orthorhombic Al₂CoGa(010) surface (space group Cmcm), outermost layer Ga, subsurface 2 Al; r²SCAN; work function: 4.55 eV